First-principles data

## Ga<sub>4</sub>Al<sub>2</sub>P<sub>3</sub>As<sub>3</sub> (P3m1), +1% axial strain along [11-20] at fixed cross-section
PBEsol results
harmonic mean of the directional hole effective masses: 0.220 m_0
energy difference ΔE with respect to the unstrained lattice: 0.853 meV/atom
uniaxial normal stress (compression negative): 1.395 GPa

## AgH4SbO4 (P2/m), on the lattice of AgH4AsO4
PBE+D3(BJ) results
harmonic mean of the directional hole effective masses: 1.387 m_0